Relaxed structures from a DFT study of Ni at the Σ9 (111)/(-1-15)[1-10] asymmetric tilt grain boundary in fcc Cu

They can include metastable forms and reference structures, such as a clean host or a free molecule. Learned potentials proposed many of the starting structures, and made any amorphous part.

A bicrystal and its third vector (Cu215Ni), relaxed in r2SCAN:
216
Lattice="7.5851 0 0.0004 0 13.1378 -0.0008 0.0012 6.1453 25.0489" pbc="T T T"
Cu 1.9 10.548 0.311
Cu 4.429 10.548 0.312
Cu 6.957 10.548 0.311
Cu 0.636 3.898 0.608
Cu 3.164 3.898 0.609
Cu 5.693 3.898 0.609
Cu 0.636 8.395 0.72
Cu 3.164 8.395 0.721
Cu 5.693 8.395 0.721
Cu 0.636 12.742 0.744
Cu 3.164 12.741 0.743
Cu 5.693 12.741 0.743
Cu 1.9 1.787 0.834
Cu 4.429 1.787 0.834
Cu 6.957 1.787 0.834
Cu 1.9 6.115 0.78
Cu 4.429 6.115 0.781
Cu 6.957 6.115 0.78
Cu 0.639 9.894 2.625
Cu 3.167 9.894 2.626
Cu 5.695 9.894 2.626
Cu 1.902 12.024 2.742
Cu 4.431 12.024 2.742
Cu 6.959 12.024 2.742
Cu 0.638 1.076 2.836
Cu 3.167 1.076 2.836
Cu 5.695 1.076 2.836
Cu 1.903 3.288 2.79
Cu 4.432 3.288 2.791
Cu 6.96 3.288 2.79
Cu 0.638 5.438 2.808
Cu 3.167 5.438 2.808
Cu 5.695 5.438 2.808
Cu 1.902 7.66 2.764
Cu 4.431 7.66 2.764
Cu 6.959 7.66 2.764
Cu 0.641 6.932 4.822
Cu 3.169 6.931 4.823
Cu 5.698 6.931 4.823
Cu 1.905 9.144 4.75
Cu 4.434 9.143 4.75
Cu 6.962 9.144 4.75
Cu 0.641 11.31 4.787
Cu 3.169 11.31 4.786
Cu 5.697 11.31 4.786
Cu 1.905 13.497 4.848
Cu 4.433 13.497 4.849
Cu 6.962 13.497 4.848
Cu 0.641 2.555 4.87
Cu 3.17 2.555 4.87
Cu 5.698 2.555 4.87
Cu 1.905 4.731 4.887
Cu 4.433 4.731 4.887
Cu 6.962 4.731 4.887
Cu 0.642 8.407 6.837
Cu 3.17 8.407 6.837
Cu 5.698 8.407 6.837
Cu 4.434 10.583 6.85
Cu 1.906 1.828 6.933
Cu 4.435 1.828 6.933
Cu 6.963 1.828 6.933
Cu 1.905 6.208 6.9
Cu 4.433 6.207 6.901
Cu 6.962 6.208 6.9
Cu 1.906 10.583 6.851
Cu 6.962 10.583 6.851
Cu 0.642 12.779 6.869
Cu 3.17 12.779 6.869
Cu 5.7 12.779 6.869
Cu 0.641 3.995 6.973
Cu 3.17 3.995 6.973
Cu 5.698 3.995 6.973
Cu 1.908 7.701 8.915
Cu 4.437 7.701 8.917
Cu 6.965 7.701 8.915
Cu 0.644 9.851 8.932
Cu 3.173 9.851 8.932
Cu 5.7 9.851 8.932
Cu 1.909 12.064 8.882
Cu 4.438 12.063 8.88
Cu 6.966 12.064 8.882
Cu 0.643 5.479 8.958
Cu 3.171 5.479 8.958
Cu 5.7 5.479 8.958
Cu 0.645 14.252 8.976
Cu 3.173 14.252 8.975
Cu 5.701 14.252 8.975
Cu 1.908 3.243 9.097
Cu 4.436 3.243 9.098
Cu 6.964 3.243 9.097
Cu 0.647 7.026 10.944
Cu 3.174 7.026 10.944
Cu 5.704 7.026 10.944
Cu 0.648 11.356 10.881
Cu 3.176 11.356 10.882
Cu 5.705 11.357 10.882
Cu 1.908 4.744 10.999
Cu 4.436 4.746 10.999
Cu 6.965 4.744 10.999
Cu 1.911 13.54 10.974
Cu 4.439 13.541 10.972
Cu 6.967 13.541 10.974
Cu 1.914 9.245 11.118
Cu 4.442 9.246 11.12
Cu 6.971 9.245 11.118
Cu 0.645 15.731 11.419
Cu 3.172 15.732 11.425
Cu 5.703 15.732 11.425
Cu 0.64 5.553 12.902
Cu 3.168 5.555 12.902
Cu 5.697 5.555 12.902
Cu 1.904 11.87 12.877
Cu 4.439 11.868 12.874
Cu 6.974 11.871 12.877
Cu 1.902 7.734 13.019
Cu 4.432 7.732 13.018
Cu 6.962 7.734 13.019
Cu 1.904 14.351 13.233
Cu 4.44 14.36 13.229
Cu 6.974 14.351 13.233
Cu 0.645 9.869 13.57
Cu 3.173 9.861 13.554
Cu 5.702 9.861 13.554
Cu 1.905 3.603 13.71
Cu 4.433 3.608 13.713
Cu 6.961 3.603 13.71
Ni 0.646 12.743 14.719
Cu 3.165 12.744 14.723
Cu 5.712 12.744 14.723
Cu 1.903 6.113 14.877
Cu 4.431 6.113 14.877
Cu 6.96 6.113 14.877
Cu 1.914 8.514 15.326
Cu 4.441 8.513 15.323
Cu 6.968 8.514 15.326
Cu 0.644 15.117 15.266
Cu 3.172 15.134 15.268
Cu 5.701 15.134 15.268
Cu 1.901 10.909 15.756
Cu 4.436 10.901 15.757
Cu 6.973 10.909 15.757
Cu 0.639 4.321 15.931
Cu 3.167 4.328 15.937
Cu 5.696 4.328 15.937
Cu 1.901 13.43 16.704
Cu 4.436 13.434 16.708
Cu 6.971 13.43 16.704
Cu 0.642 6.886 16.832
Cu 3.17 6.886 16.832
Cu 5.698 6.886 16.832
Cu 0.645 9.287 17.352
Cu 3.173 9.287 17.351
Cu 5.702 9.287 17.351
Cu 1.905 15.828 17.354
Cu 4.434 15.83 17.355
Cu 6.962 15.828 17.354
Cu 0.642 11.658 17.896
Cu 3.169 11.659 17.893
Cu 5.699 11.659 17.893
Cu 1.904 5.113 18.001
Cu 4.432 5.114 18.004
Cu 6.961 5.113 18.001
Cu 0.642 14.157 18.755
Cu 3.169 14.158 18.752
Cu 5.7 14.158 18.753
Cu 1.906 7.621 18.876
Cu 4.435 7.622 18.875
Cu 6.963 7.621 18.876
Cu 1.905 9.994 19.418
Cu 4.434 9.995 19.418
Cu 6.962 9.994 19.418
Cu 0.64 16.581 19.404
Cu 3.168 16.58 19.404
Cu 5.697 16.58 19.404
Cu 1.905 12.392 19.939
Cu 4.433 12.393 19.937
Cu 6.961 12.392 19.938
Cu 0.639 5.837 20.047
Cu 3.167 5.838 20.047
Cu 5.697 5.838 20.047
Cu 1.906 14.944 20.823
Cu 4.434 14.944 20.822
Cu 6.963 14.944 20.823
Cu 0.641 8.378 21.013
Cu 3.169 8.379 21.012
Cu 5.698 8.378 21.012
Cu 0.637 10.766 21.449
Cu 3.166 10.767 21.449
Cu 5.694 10.767 21.449
Cu 1.903 17.274 21.496
Cu 4.431 17.274 21.496
Cu 6.959 17.274 21.497
Cu 0.641 13.166 21.894
Cu 3.17 13.166 21.894
Cu 5.698 13.166 21.893
Cu 1.903 6.525 22.039
Cu 4.431 6.526 22.038
Cu 6.96 6.525 22.039
Cu 0.639 15.667 23.056
Cu 3.167 15.667 23.056
Cu 5.695 15.667 23.056
Cu 1.902 9.423 23.224
Cu 4.431 9.423 23.224
Cu 6.959 9.423 23.224
Cu 0.638 18.05 23.542
Cu 3.167 18.05 23.541
Cu 5.695 18.05 23.541
Cu 0.638 11.549 23.755
Cu 3.166 11.549 23.755
Cu 5.695 11.549 23.755
Cu 0.638 7.409 23.89
Cu 3.167 7.409 23.89
Cu 5.695 7.409 23.89
Cu 1.903 13.723 23.869
Cu 4.432 13.723 23.869
Cu 6.959 13.723 23.869
